At the r2SCAN+rVV10 level, monoclinic F2 H5 In1 N2 [#14] shows an electrons per atom (filled shells, In 5s) of 0.6, a band centre from the valence band top (filled shells, In 5s) of -4.82 eV, an electrons per atom (filled shells, In 5p) of 0.7, a band centre from the valence band top (filled shells, In 5p) of -2.80 eV, an electrons per atom (filled shells, N 2p) of 4.3 and a band centre from the valence band top (filled shells, N 2p) of -3.71 eV.
At the DFT (r2SCAN) level, tetragonal In2 La3 Zn1 [#123] shows an electrons per atom (filled shells, La 5d) of 2.3, a band centre from the Fermi level (filled shells, La 5d) of -1.59 eV, an electrons per atom (filled shells, La 4f) of 0.1, a band centre from the Fermi level (filled shells, La 4f) of -0.90 eV, an electrons per atom (filled shells, Zn 3d) of 9.9 and a band centre from the Fermi level (filled shells, Zn 3d) of -7.11 eV.
According to DFT (r2SCAN), orthorhombic Au1 Ga2 Pt1 [#26] has a calculated band gap of 0.0 eV.
According to DFT (r2SCAN), cubic F3 Ge1 [#225] has an electrons per atom (filled shells, Ge 4s) of 1.2, a band centre from the valence band top (filled shells, Ge 4s) of -4.73 eV, an electrons per atom (filled shells, Ge 4p) of 0.7, a band centre from the valence band top (filled shells, Ge 4p) of -5.28 eV, an electrons per atom (filled shells, F 2p) of 5.6 and a band centre from the valence band top (filled shells, F 2p) of -3.55 eV.
According to DFT (r2SCAN), Zr2Rh5AlB2 [P4/mbm] has a formation energy of -0.9 eV per atom.
According to DFT (r2SCAN), orthorhombic Al1 Au4 Ti1 [#65] has a quadrupole coupling size (Al) of 0.996 MHz and a highest NQR line (Al) of 0.277 MHz.
At the r2SCAN+U+rVV10 level, PbMnInCl5 [C2/c] shows a volume of 31 Å³ per atom.
At the DFT (r2SCAN) level, monoclinic Be1 O3 Rb1 Sc1 [#11] shows an electron density of states mass of 0.75 m_e, an effective density of conduction states at 300 K of 1.6e+19 per cm³, a distance to the next conduction band of 0.11 eV, a hole mass of 2.6 m_e, a hole density of states mass of 4.4 m_e and an effective density of valence states at 300 K of 2.3e+20 per cm³.
According to hybrid DFT (HSE06), monoclinic Cs2 O1 Se2 Si1 [#12] has a calculated least direct gap of 3.87 eV and a calculated band gap with spin-orbit coupling of 3.83 eV.
At the DFT (r2SCAN) level, cubic Cr1 Rh3 Se4 [#215] shows a field gradient Vzz (Cr) of -0.30 ×10²¹ V/m², a field gradient's asymmetry (Cr) of 0.00, a quadrupole coupling size (Cr) of 1.08 MHz, a highest NQR line (Cr) of 0.540 MHz, a field gradient Vzz (Rh) of -2.04 ×10²¹ V/m² and a field gradient's asymmetry (Rh) of 0.00.
At the DFT (r2SCAN) level, monoclinic Au4 Ba2 Ca3 [#14] shows a formation energy of -0.8 eV per atom.
According to DFT (r2SCAN), orthorhombic Ge1 Mn1 Ti1 [#62] has an electrons per atom (filled shells, Ti 3d) of 3.0, a band centre from the Fermi level (filled shells, Ti 3d) of -1.78 eV, an electrons per atom (filled shells, Mn 3d) of 5.7, a band centre from the Fermi level (filled shells, Mn 3d) of -2.95 eV, an electrons per atom (filled shells, Ge 4s) of 1.4 and a band centre from the Fermi level (filled shells, Ge 4s) of -9.61 eV.
According to DFT (r2SCAN), orthorhombic B1 Ir1 Ni2 [#63] has a net magnetic moment of 0.2 μB per atom.
According to DFT (r2SCAN), monoclinic Ni6 Zn5 Zr1 [#10] has a unscreened plasma energy of free electrons of 3.60 eV, a least unscreened plasma energy over polarisations of 2.53 eV, a lowest plasmon of 14.05 eV, a plasmonic quality −ε1/ε2 at 633 nm of 0.05, a sunlight absorbed by an opaque piece of 41 % and a daylight through a 10 nm film of 22 %.
At the DFT (r2SCAN) level, VPd6Pt2 [Fmmm] shows an interband ε2 (3 eV) of 11 and an interband ε2 (5 eV) of 4.9.
According to DFT (r2SCAN), monoclinic Co2 Ni3 Se8 [#12] has a volume of 18 Å³ per atom.